| crystal | symmetry | functional | result |
|---|---|---|---|
| Al2 Mn1 | Pnma | r2SCAN meta-GGA | interband ε2 at 3 eV 20; interband ε2 at 5 eV 12 |
| C2 Hf1 Mo1 | R3m | r2SCAN meta-GGA | interband ε2 at 3 eV 24; interband ε2 at 5 eV 13 |
| NbAs | Pnma | r2SCAN meta-GGA | interband ε2 at 0.5 eV 45; interband ε2 at 0.75 eV 28; interband ε2 at 1 eV 23; interband ε2 at 1.25 eV 22; interband ε2 at 1.5 eV 23; interband ε2 at 2 eV 19 |
| YNiPdGe2 | I-4m2 | r2SCAN meta-GGA | interband ε2 at 3 eV 9.7; interband ε2 at 5 eV 9.0 |
| N1 Ti4 | Cmmm | r2SCAN meta-GGA | interband ε2 at 3 eV 15; interband ε2 at 5 eV 7.2 |
| Co1 Rh2 | P-3m1 | r2SCAN meta-GGA | interband ε2 at 0.5 eV 200; interband ε2 at 0.75 eV 118; interband ε2 at 1 eV 92; interband ε2 at 1.25 eV 64; interband ε2 at 1.5 eV 43; interband ε2 at 2 eV 26 |
| Rh3In2S2 | R-3m | r2SCAN meta-GGA | interband ε2 at 3 eV 9.3; interband ε2 at 5 eV 8.3 |
| Sc4Ni2PdCu | R-3m | r2SCAN meta-GGA | interband ε2 at 0.5 eV 64; interband ε2 at 0.75 eV 19; interband ε2 at 1 eV 10; interband ε2 at 1.25 eV 8.7; interband ε2 at 1.5 eV 7.7; interband ε2 at 2 eV 7.2 |
| Ga2 Ni6 Y3 | Im-3m | r2SCAN meta-GGA | interband ε2 at 3 eV 11; interband ε2 at 5 eV 6.9 |
| Cr3 Mn1 | P4/mmm | r2SCAN meta-GGA | interband ε2 at 3 eV 18; interband ε2 at 5 eV 11 |
| La4As2Cl3 | P-3m1 | r2SCAN+rVV10 | interband ε2 at 0.5 eV 18; interband ε2 at 0.75 eV 29; interband ε2 at 1 eV 16; interband ε2 at 1.25 eV 5.3; interband ε2 at 1.5 eV 1.8; interband ε2 at 2 eV 1.4 |
| Y2NiSn | P21/m | r2SCAN meta-GGA | interband ε2 at 3 eV 9.1; interband ε2 at 5 eV 9.4 |
| Ag1 Pd2 Tl1 | P4/mmm | r2SCAN meta-GGA | interband ε2 at 0.5 eV 70; interband ε2 at 0.75 eV 111; interband ε2 at 1 eV 57; interband ε2 at 1.25 eV 32; interband ε2 at 1.5 eV 21; interband ε2 at 2 eV 20 |
| MgW2Rh9 | P4/mmm | r2SCAN meta-GGA | interband ε2 at 3 eV 26; interband ε2 at 5 eV 7.4 |
| Ba1 Cu1 P1 | P-6m2 | r2SCAN meta-GGA | interband ε2 at 0.5 eV 0.27; interband ε2 at 0.75 eV 0.01; interband ε2 at 1 eV 0.04; interband ε2 at 1.25 eV 0.44; interband ε2 at 1.5 eV 4.5; interband ε2 at 2 eV 17 |
| TiPt3Ga | C2/c | r2SCAN meta-GGA | interband ε2 at 0.5 eV 56; interband ε2 at 0.75 eV 37; interband ε2 at 1 eV 35; interband ε2 at 1.25 eV 30; interband ε2 at 1.5 eV 26; interband ε2 at 2 eV 27 |
| Ag6 Pt5 | C2/m | r2SCAN meta-GGA | interband ε2 at 3 eV 11; interband ε2 at 5 eV 4.8 |
| Ba2 Bi1 Pd6 | C2/m | r2SCAN meta-GGA | interband ε2 at 0.5 eV 45; interband ε2 at 0.75 eV 28; interband ε2 at 1 eV 22; interband ε2 at 1.25 eV 21; interband ε2 at 1.5 eV 17; interband ε2 at 2 eV 13 |
| MgPdPt2 | P4/mmm | r2SCAN meta-GGA | interband ε2 at 0.5 eV 48; interband ε2 at 0.75 eV 42; interband ε2 at 1 eV 39; interband ε2 at 1.25 eV 28; interband ε2 at 1.5 eV 26; interband ε2 at 2 eV 18 |
| Ir3 Pt1 Zr4 | Pm | r2SCAN meta-GGA | interband ε2 at 3 eV 20; interband ε2 at 5 eV 14 |
| Ba3 Ca1 Cu1 | Pm-3m | r2SCAN meta-GGA | interband ε2 at 0.5 eV 52; interband ε2 at 0.75 eV 36; interband ε2 at 1 eV 30; interband ε2 at 1.25 eV 26; interband ε2 at 1.5 eV 15; interband ε2 at 2 eV 5.4 |
| Ca1 Sb2 Sn1 | I4/mcm | r2SCAN+rVV10 | interband ε2 at 3 eV 25; interband ε2 at 5 eV 7.2 |
| As2 Ni1 Ta1 | P-3m1 | r2SCAN meta-GGA | interband ε2 at 3 eV 14; interband ε2 at 5 eV 11 |
| Au1 Ge4 Pd3 Sr2 | P-4m2 | r2SCAN meta-GGA | interband ε2 at 0.5 eV 60; interband ε2 at 0.75 eV 49; interband ε2 at 1 eV 36; interband ε2 at 1.25 eV 25; interband ε2 at 1.5 eV 17; interband ε2 at 2 eV 9.8 |